formula	symmetry	system	functional	remark	result
wurtzite GaN	-	(Fe_Ga–Be_i) defect complex, charge +1, spin 2, about Cs symmetry, nucleus: Ga with 4 N at 1.92 to 1.96 Å, 3.15 Å from the atom with the most spin, mean of 2 alike	PBEsol on HSE06 geometries	the isotropic part lacks core polarization	⁶⁹Ga isotropic hyperfine coupling 14.6 MHz; anisotropic part (A∥ − a_iso)/2 of the ⁶⁹Ga hyperfine interaction 1.52 MHz
AlN(10-10) with NH2 and H coadsorbed one per site on all first-layer Al and N atoms respectively	-	band of the Al-N stretch of NH2 bonded to Al (one mode per cell), cell area 0.9 nm²	rev-vdW-DF2	not checked against measurements	IR intensity per cell with the field normal to the surface 84 km/mol
Au	#225	substitutional Sb on the Au site at the 1/2⟨110⟩ 60° dislocation, 1/2⟨110⟩(111) slip system, dislocation line along ⟨110⟩, one defect every 8.7 Å along the dislocation	PBEsol	-	bulk value of the shortest Sb bond length 2.91 Å; Löwdin charge of Sb in the bulk -0.40 e
V_O + F near the interface of m-HfO2(001) on amorphous SiO2	-	defect depth 2.5 Å from interface 1, host m-HfO2	HISS	one site in one model; not checked against measurements	passivation reaction energy (negative if exothermic) exchanging atoms with F2 molecules (Fermi level at mid-gap of monoclinic HfO2) -5.30 eV; passivation reaction energy (negative if exothermic) from HF, releasing 1/2 H2 (Fermi level at mid-gap of monoclinic HfO2) -2.26 eV
amorphous In-Ga-Zn-O (In:Ga:Zn = 2:1:3)	-	Zn atom (neighbours O at 1.92, 1.98 and 2.01 Å; H at 1.75 Å; nearest metal Zn at 2.68 Å; 1.75 Å from the defect) at an O vacancy holding one H (charge -1; as H on metal; the missing O was bonded to 1 In and 3 Zn; nearest metals Zn at 2.0 Å, Zn at 2.2 Å, In at 2.2 Å, Zn at 2.4 Å and Zn at 3.2 Å)	HSE06 ΔSCF on r2SCAN geometries	not checked against measurements; a learned potential made the glass; it may ionize in a larger cell; metals trap two of the electrons, and in HSE06 such forms are almost never as stable as charge +1; without the cell's charged background, about 0.2 eV higher per unit of positive charge	Zn 2p XPS binding energy shift vs. the mean over Zn atoms in the defect-free film 0.00 eV
amorphous In-Zn-O with In:Zn = 2:1	-	O atom (bonded to 2 In and 2 Zn; 2.92 Å from the defect) at an O vacancy (charge +2; the missing O was bonded to 4 In; nearest metals In at 2.4 Å, In at 2.4 Å, In at 2.7 Å, In at 2.9 Å and Zn at 3.6 Å)	r2SCAN	not checked against measurements; a learned potential made the glass; without the cell's charged background, about 0.2 eV higher per unit of positive charge; with the core hole its sign may differ	initial-state O 1s core-level binding energy shift relative to the O average in the defect-free film -0.05 eV; initial-state chemical shift of the O 1s XPS binding energy from the same atom's defect-free value 0.16 eV
HfZrO4	#7	(La_Hf–W_Hf) defect complex, polar orthorhombic phase, Hf and Zr in alternate (001) planes, charge +1, atom: W with 7 O at 1.81 to 2.23 Å, part of the defect	PBEsol ΔSCF on r2SCAN geometries	such values missed their lab check, which had only other elements	W 4f BE shift referenced to the tungsten-on-hafnium defect with charge +2 -0.16 eV
rutile MgF2	-	vanadium replacing Mg, growth conditions chosen to minimise the dopant's formation energy, chemical potentials of 0 eV (V) and -2.34 eV (Mg) referenced to the elements	r2SCAN with HSE06 band edges	an unsure finite-size correction; not checked against measurements	ΔE_f(q = +3) with the Fermi energy at the VBM -7.16 eV; ΔE_f(q = +2) with the Fermi energy at the VBM -7.24 eV